First-principles data

| crystal | case | functional | remark | result |
|---|---|---|---|---|
| H-terminated Si(100)-(2×1), one H per dimer atom | etch step (*O)(*Si)(*SiH)SiF + HF(g) → (*O)(*Si)SiF2 + *SiH2 (HF breaking the Si-Si dimer bond; O inserted in one of its back bonds), 1.18 nm² slab cell | rev-vdW-DF2//r2SCAN+rVV10 | r2SCAN+rVV10 missed its lab check on barriers | Ea from the adsorbed state 1.42 eV; relative energy of the transition state, with the separated reactants as zero 1.10 eV; Eb,rev 2.83 eV |
| methylated a-SiO2 (SiOCH model) with 2.8 Si-CH3 and 1.4 OH per nm² | reaction OH* + BuNH2 → C4H10N* + H2O (BuNH2 = butylamine), in-plane cell area 1.45 nm² | r2SCAN+rVV10 | this method missed its lab check on barriers; one patch of a glass that a learned potential made; the slab may have a lower form | activation barrier relative to the adsorbed state 1.54 eV; transition-state level, with the zero of energy at the separated reactants 0.49 eV |
| Si0.5Ge0.5(100)-(2×1):H (1 H per dimer atom) | reaction Si-H* + BuSH → Si-SBu* + H2 (BuSH = butanethiol), in-plane cell area 1.22 nm² | HSE06-D3(BJ)//r2SCAN+rVV10 | r2SCAN+rVV10 missed its lab check on barriers; one random arrangement of the alloy | activation barrier relative to the adsorbed state 1.61 eV; transition-state level, with the zero of energy at the separated reactants 1.12 eV |
| β-Si3N4(0001) with 6.0 OH and 6.0 NH per nm² | reaction OH* + Hacac → acac* + H2O (Hacac = acetylacetone (enol)), 1.50 nm² cell | rev-vdW-DF2//r2SCAN+rVV10 | r2SCAN+rVV10 missed its lab check on barriers; the slab has a lower form | activation barrier relative to the adsorbed state 2.07 eV; transition-state level, with the zero of energy at the separated reactants 1.37 eV |